With GGA-PBEsol, we obtain for the (100) surface of Mn₂CoNiP₂ [Pmn2₁, orthorhombic] (film thickness 5.1 Å) a work function φ of 4.66 eV. With r²SCAN, we obtain for the (100) surface of TiMoC [I-4m2] (8.5 Å film) a work function φ of 4.00 eV.